Computed values

WMo2Se2S4 (space group P3m1, no. 156), carriers: holes by a thermal average over PBEsol's bands (fitted to HSE06's, with spin-orbit coupling) => m*h,cond (HSE06 bands) 0.662 m0
VBO4 (space group I4_1/amd, no. 141), carriers: holes by a thermal average over PBEsol's bands (fitted to HSE06's) => m*h,cond (HSE06 bands) 1.917 m0